Simulation summary

Ga₂TeSe₂ (Cc), ISPIN = 1 / PBE / ΔE_f: -0.5 eV/atom
InSI (P3m1) / rev-vdW-DF2 / average volume per atom: 32 Å3/atom
BePO₃F (P3m1) / DD-r2SCANH / E_g^dir − E_g (DD-r2SCANH): 0.05 eV
HgZr₅Se₄ (R3m) / r2SCAN / B_0: 117 GPa
NaNiRuO4 (P-1) / r2SCAN+U / ΔE_f: -1.4 eV/atom
YZrCo4Sn2 (P4/mmm) / r2SCAN / highest magnetic moment on any atom: 1.38 Bohr magnetons / volume magnetization μ_0M: 0.00 T / absolute value of the spin polarization at E_F: 0.0 % / energetic preference for ferromagnetism over the lowest-lying alternative ordering: -59 meV per magnetic atom
Ta10Mo2Ni3 (Cmmm) / r2SCAN / average volume per atom: 16 Å3/atom
Fe₂Cr₃O₁₂ (Pbcn), element: Li / r2SCAN+U / mean potential for lithium intercalation: 3.36 V / Li insertion capacity: 29 mAh/g